{"compound": "wurtzite GaN with Gd on 33.3% of the cation sites", "system": "(0001) film at 0% biaxial strain, one quasi-random Ga32Gd16N48 cell, lowest unconstrained path found for polarization reversal in 48 formula units", "method": "DFT-LDA", "remark": "not checked against measurements", "switching barrier [meV per formula unit]": 53.1}
{"compound": "wurtzite Zn₀.₆₇Mg₀.₃₃O with 4.17% of the anions replaced by Se", "system": "unstressed, one Zn₃₂Mg₁₆O₄₆Se₂ SQS, +P to −P along the lowest unconstrained path located, 48 f.u. switched", "method": "DFT (PBEsol)", "remark": "not checked against measurements", "switching barrier [meV per formula unit]": 51.5}
{"compound": "Cr-doped wurtzite GaN with Cr on 16.7% of cation sites", "system": "unstressed, one Ga₄₀Cr₈N₄₈ SQS, +P to −P along the lowest unconstrained path located, 48 f.u. switched", "method": "HSE06 on r²SCAN+rVV10 geometries", "remark": "not checked against measurements", "switching barrier [meV per formula unit]": 106.1}
{"compound": "polar orthorhombic (Pca21) HfO2 with Sc on 6.25% of the cation sites and compensating vacancies on 1.56% of the O sites", "system": "(111) film at +1% biaxial strain, one quasi-random Hf30Sc2O63 cell, lowest unconstrained path found for polarization reversal in 32 formula units", "method": "DFT (PBEsol)", "remark": "not checked against measurements", "switching barrier [meV per formula unit]": 33.9}
{"compound": "polar orthorhombic Hf₀.₅Zr₀.₅O₂ (space group Pca2₁)", "system": "(011) epitaxial film, biaxial strain of +2%, alloy modelled by one Hf₁₆Zr₁₆O₆₄ SQS, spatially uniform switching where the spacer layers turn polar and the polar layers turn into spacers", "method": "r2SCAN meta-GGA", "remark": "not checked against measurements", "switching barrier [meV per formula unit]": 58.2, "spontaneous polarization (half the charge switched along c) [μC/cm²]": 45.6}
{"compound": "wurtzite-type GaN with magnesium substituted on 8.33% and silicon on 8.33% of the cation sites", "system": "(0001) film, +2% biaxial strain, one Ga₄₀Mg₄Si₄N₄₈ SQS, lowest-barrier unconstrained switching path found, 48 f.u.", "method": "DFT-LDA", "remark": "not checked against measurements", "switching barrier [meV per formula unit]": 97.5}
{"compound": "polar orthorhombic (Pca21) ZrO2 with Mg on 6.25% of the cation sites and compensating vacancies on 3.12% of the O sites", "system": "(001) film at +2% biaxial strain, one quasi-random Zr30Mg2O62 cell, uniform polarization reversal with oxygen crossing the cation planes, through Pbcm", "method": "HSE06 on r²SCAN+rVV10 geometries", "remark": "not checked against measurements; includes an atom's hop to another site", "switching barrier [meV per formula unit]": 192.0}
{"compound": "wurtzite AlN with Be on 16.7% of the cation sites and Sn on 16.7% of the cation sites", "system": "stress-free, one quasi-random Al32Be8Sn8N48 cell, uniform polarization reversal through the layered hexagonal structure", "method": "r²SCAN+rVV10", "remark": "not checked against measurements", "switching barrier [meV per formula unit]": 291.4, "energy of the reversed state relative to the start, with the dopants left in place [meV per formula unit]": -3.0, "spontaneous polarization (half the charge switched along c) [μC/cm²]": 133.6}
{"compound": "wurtzite Al0.75Sc0.25N with Si on 6.25% of the cation sites and compensating vacancies on 2.08% of the cation sites", "system": "(0001) film at +1% biaxial strain, one quasi-random Al32Sc12Si3N48 cell, uniform polarization reversal through the layered hexagonal structure", "method": "DFT (PBEsol)", "remark": "not checked against measurements", "switching barrier [meV per formula unit]": 186.8, "energy of the reversed state relative to the start, with the dopants left in place [meV per formula unit]": -0.6, "spontaneous polarization (half the charge switched along c) [μC/cm²]": 109.3}
{"compound": "polar Pca2₁ phase of ZrO₂ with 6.25 cat.% Ca and 6.25 cat.% W", "system": "zero stress, single Zr₂₈Ca₂W₂O₆₄ SQS, homogeneous polarization switching via Pbcm, O ions crossing the cation planes", "method": "DFT-LDA", "remark": "not checked against measurements", "switching barrier [meV per formula unit]": 121.2, "energy of the reversed state relative to the start, with the dopants left in place [meV per formula unit]": 0.0, "spontaneous polarization (half the charge switched along c) [μC/cm²]": 66.7}
{"compound": "Si-substituted Pca2₁ Hf₀.₇₅Zr₀.₂₅O₂, 3.12% of cation sites", "system": "mechanically free, single SQS configuration Hf₂₃Zr₈SiO₆₄, uniform polarization flip, spacer layers turn polar and polar layers turn into spacers", "method": "HSE06 on r²SCAN+rVV10 geometries", "remark": "not checked against measurements; may be too low, as this method's own top may lie elsewhere; another path to the same state is lower", "switching barrier [meV per formula unit]": 26.6}
{"compound": "polar o-phase (Pca21) HfO₂ containing uncompensated O vacancies at a site concentration of 3.12%", "system": "biaxially strained (+2%) (001) film, Hf₃₂O₆₂ cell, single-domain reversal with the polar and non-polar spacer layers swapping roles", "method": "HSE06 on r²SCAN+rVV10 geometries", "remark": "not checked against measurements; the path passes a structure below both polar states", "switching barrier [meV per formula unit]": 26.2}
{"compound": "polar o-Hf₀.₇₅Zr₀.₂₅O₂ with 12.5% of the cations replaced by Y and 3.12% of the O sites left vacant as compensation", "system": "zero stress, single Hf₂₁Zr₇Y₄O₆₂ SQS, homogeneous polarization switching via Pbcm, O ions crossing the cation planes", "method": "DFT-LDA", "remark": "not checked against measurements", "switching barrier [meV per formula unit]": 171.7, "energy of the reversed state relative to the start, with the dopants left in place [meV per formula unit]": 18.7, "spontaneous polarization (half the charge switched along c) [μC/cm²]": 71.6}
{"compound": "wurtzite GaN with Mg on 8.33% of the cation sites and Zr on 8.33% of the cation sites", "system": "(0001) film at -2% biaxial strain, one quasi-random Ga40Mg4Zr4N48 cell, uniform polarization reversal through the layered hexagonal structure", "method": "r2SCAN meta-GGA", "remark": "not checked against measurements", "switching barrier [meV per formula unit]": 530.5, "energy of the reversed state relative to the start, with the dopants left in place [meV per formula unit]": 4.0, "spontaneous polarization (half the charge switched along c) [μC/cm²]": 134.5}
{"compound": "polar orthorhombic (Pca21) Hf0.5Zr0.5O2 with Sc on 12.5% of the cation sites and compensating vacancies on 3.12% of the O sites", "system": "(001) film at 0% biaxial strain, one quasi-random Hf14Zr14Sc4O62 cell, uniform polarization reversal through the tetragonal structure", "method": "DFT (PBEsol)", "remark": "not checked against measurements", "switching barrier [meV per formula unit]": 25.1, "energy of the reversed state relative to the start, with the dopants left in place [meV per formula unit]": 6.9, "spontaneous polarization (half the charge switched along c) [μC/cm²]": 42.7}
{"compound": "polar o-HfO₂ with 6.25% of the cations replaced by In and 1.56% of the O sites left vacant as compensation", "system": "(111) epitaxial film, biaxial strain of +2%, alloy modelled by one Hf₃₀In₂O₆₃ SQS, spatially uniform switching where the spacer layers turn polar and the polar layers turn into spacers", "method": "r²SCAN+rVV10", "remark": "not checked against measurements; another path to the same state is lower", "switching barrier [meV per formula unit]": 69.4}
{"compound": "wurtzite-type AlN with calcium substituted on 8.33% and zirconium on 8.33% of the cation sites", "system": "(0001) film, -1% biaxial strain, one Al₄₀Ca₄Zr₄N₄₈ SQS, lowest-barrier unconstrained switching path found, 48 f.u.", "method": "HSE06 on r²SCAN+rVV10 geometries", "remark": "not checked against measurements", "switching barrier [meV per formula unit]": 70.5}
{"compound": "polar Pca2₁ Hf₀.₅Zr₀.₅O₂ with cation-site Y and anion-site H fractions of 6.25% and 3.12% respectively", "system": "mechanically free, single SQS configuration Hf₁₅Zr₁₅Y₂O₆₂H₂, uniform polarization flip, spacer layers turn polar and polar layers turn into spacers", "method": "r2SCAN meta-GGA", "remark": "not checked against measurements; another path to the same state is lower", "switching barrier [meV per formula unit]": 77.7}
{"compound": "wurtzite Al0.75Sc0.25N with Hf on 6.25% of the cation sites and compensating vacancies on 2.08% of the cation sites", "system": "(0001) film at +1% biaxial strain, one quasi-random Al32Sc12Hf3N48 cell, lowest unconstrained path found for polarization reversal in 48 formula units", "method": "HSE06 on r²SCAN+rVV10 geometries", "remark": "not checked against measurements", "switching barrier [meV per formula unit]": 40.5}
{"compound": "polar orthorhombic (Pca21) Hf0.5Zr0.5O2 with Cr on 12.5% of the cation sites and compensating vacancies on 3.12% of the O sites", "system": "stress-free, one quasi-random Hf14Zr14Cr4O62 cell, uniform polarization reversal with the polar and spacer layers swapping roles", "method": "DFT (PBEsol)", "remark": "not checked against measurements", "switching barrier [meV per formula unit]": 25.3, "energy of the reversed state relative to the start, with the dopants left in place [meV per formula unit]": -1.0, "spontaneous polarization (half the charge switched along c) [μC/cm²]": 40.0}
{"compound": "wurtzite-type AlN with magnesium substituted on 8.33% and germanium on 8.33% of the cation sites", "system": "zero external stress, single Al₄₀Mg₄Ge₄N₄₈ SQS cell, concerted ferroelectric switching via layered hexagonal geometry", "method": "HSE06 on r²SCAN+rVV10 geometries", "remark": "not checked against measurements", "switching barrier [meV per formula unit]": 226.9}
{"compound": "polar orthorhombic (Pca21) Hf0.5Zr0.5O2 with Gd on 12.5% of the cation sites and compensating vacancies on 3.12% of the O sites", "system": "(001) film at +2% biaxial strain, one quasi-random Hf14Zr14Gd4O62 cell, lowest unconstrained path found for polarization reversal in 32 formula units", "method": "r²SCAN+rVV10", "remark": "not checked against measurements", "switching barrier [meV per formula unit]": 30.0}
{"compound": "polar orthorhombic (Pca21) ZrO2 with Sn on 6.25% of the cation sites", "system": "(111) film at -2% biaxial strain, one quasi-random Zr30Sn2O64 cell, uniform polarization reversal with the polar and spacer layers swapping roles", "method": "r2SCAN meta-GGA", "remark": "not checked against measurements", "switching barrier [meV per formula unit]": 29.8, "energy of the reversed state relative to the start, with the dopants left in place [meV per formula unit]": 0.0, "spontaneous polarization (half the charge switched along c) [μC/cm²]": 55.1}
{"compound": "polar o-ZrO₂ with 6.25% of the cations replaced by Pr and 1.56% of the O sites left vacant as compensation", "system": "mechanically free, single SQS configuration Zr₃₀Pr₂O₆₃, uniform polarization flip, spacer layers turn polar and polar layers turn into spacers", "method": "HSE06 on r²SCAN+rVV10 geometries", "remark": "not checked against measurements", "switching barrier [meV per formula unit]": 33.6}
{"compound": "polar orthorhombic (Pca21) HfO2 with Y on 12.5% of the cation sites and compensating vacancies on 3.12% of the O sites", "system": "(001) film at -2% biaxial strain, one quasi-random Hf28Y4O62 cell, uniform polarization reversal with the polar and spacer layers swapping roles", "method": "HSE06 on r²SCAN+rVV10 geometries", "remark": "not checked against measurements; includes an atom's hop to another site", "switching barrier [meV per formula unit]": 49.9}
{"compound": "polar Pca2₁ phase of HfO₂ with 12.5 cat.% Sc and 6.25 cat.% Mo", "system": "unstressed, one Hf₂₆Sc₄Mo₂O₆₄ SQS, +P to −P along the lowest unconstrained path located, 32 f.u. switched", "method": "r²SCAN+rVV10", "remark": "not checked against measurements; the saddle is unconfirmed", "switching barrier [meV per formula unit]": 40.1}
{"compound": "polar o-HfO₂ with 12.5% of the cations replaced by Sc and 3.12% of the O sites left vacant as compensation", "system": "(111)-oriented film at 0% epitaxial strain, biaxial, one Hf₂₈Sc₄O₆₂ special quasirandom structure, uniform switching through the Pbcm phase, oxygen ions passing through the cation planes", "method": "r²SCAN+rVV10", "remark": "not checked against measurements", "switching barrier [meV per formula unit]": 159.7, "energy of the reversed state relative to the start, with the dopants left in place [meV per formula unit]": 7.0, "spontaneous polarization (half the charge switched along c) [μC/cm²]": 70.3, "spontaneous polarization (normal to the film) [μC/cm²]": 40.9}
{"compound": "polar orthorhombic (Pca21) Hf0.5Zr0.5O2 with Y on 3.12% of the cation sites and P on 3.12% of the cation sites", "system": "stress-free, one quasi-random Hf15Zr15YPO64 cell, uniform polarization reversal through the tetragonal structure", "method": "HSE06 on r²SCAN+rVV10 geometries", "remark": "not checked against measurements; probably an upper bound", "switching barrier [meV per formula unit]": 31.0}
{"compound": "polar Pca2₁ phase of HfO₂ with 6.25 cat.% Sc and 3.12 cat.% W", "system": "zero stress, single Hf₂₉Sc₂WO₆₄ SQS, homogeneous polarization switching via Pbcm, O ions crossing the cation planes", "method": "r2SCAN meta-GGA", "remark": "not checked against measurements", "switching barrier [meV per formula unit]": 177.8, "energy of the reversed state relative to the start, with the dopants left in place [meV per formula unit]": 1.7, "spontaneous polarization (half the charge switched along c) [μC/cm²]": 70.0}
{"compound": "wurtzite Zn0.67Mg0.33O with Al on 12.5% of the cation sites and compensating vacancies on 6.25% of the cation sites", "system": "stress-free, one quasi-random Zn23Mg16Al6O48 cell, uniform polarization reversal through the layered hexagonal structure", "method": "HSE06 on r²SCAN+rVV10 geometries", "remark": "not checked against measurements", "switching barrier [meV per formula unit]": 37.1}
{"compound": "polar orthorhombic (Pca21) HfO2 with Mg on 6.25% of the cation sites and Nb on 12.5% of the cation sites", "system": "stress-free, one quasi-random Hf26Nb4Mg2O64 cell, uniform polarization reversal through the tetragonal structure", "method": "DFT (PBEsol)", "remark": "not checked against measurements; the tetragonal structure is distorted", "switching barrier [meV per formula unit]": 60.0, "energy of the reversed state relative to the start, with the dopants left in place [meV per formula unit]": -7.9, "spontaneous polarization (half the charge switched along c) [μC/cm²]": 53.7}
{"compound": "wurtzite-type AlN with zinc substituted on 16.7% and titanium on 16.7% of the cation sites", "system": "(0001) film, 0% biaxial strain, one Al₃₂Zn₈Ti₈N₄₈ SQS, lowest-barrier unconstrained switching path found, 48 f.u.", "method": "r²SCAN+rVV10", "remark": "not checked against measurements", "switching barrier [meV per formula unit]": 91.1}